Computed values

We ran HSE06 ΔSCF on r²SCAN+rVV10 geometries on a surface O atom (bonded to 2 Hf, and to Mo of the adsorbate; 0.1 Å below the adsorbate-free surface's top heavy atom) beside intact adsorbed MoF6 on hydroxylated (001) surface of monoclinic HfO2 with 7.6 bridging OH groups per nm² (coverage 0.95 per nm²) (remark: its lab check passed, but had no case like this; at best metastable, as a reacted form is lower) and found that its O 1s binding energy (referenced to the vacuum level of the adsorbate-free surface, calibrated to one measured line) is 536.43 eV and its O 1s core-level shift with respect to the substrate line is 1.12 eV.